First-principles data

When GeSiC (I41md) is calculated with DFT-r2SCAN, the volume per atom is 14 Å3/atom. When LaYSc₂Zn₂In₂ (P-4m2) is calculated with DFT-PBEsol, the volume per atom is 23 Å3/atom. We ran SevenNet-0+D3(BJ) (machine-learned potential) on ScSiGeTaO₈ (I-4m2) and found that its volume per atom is 11 Å3/atom. When Cs₂LiAgBr₄ (P4mm) is calculated with MACE-MPA-0 (machine-learned potential), the volume per atom is 37 Å3/atom. We ran r2SCAN+D4 on Ag₃Cu₂ (R-3m) and found that its volume per atom is 15 Å3/atom. We ran rVV10 on Hf2TiSe4Te2 (C2/m) and found that its volume per atom is 27 Å3/atom. When Ba₂Ga₃Al₄Si (P-4m2) is calculated with r2SCAN+D3(BJ), the volume per atom is 22 Å3/atom. When ordered Ba₀.₈₇₅Ca₀.₁₂₅Pb₂ (Pm) is calculated with DFT-r2SCAN, the volume per atom is 38 Å3/atom.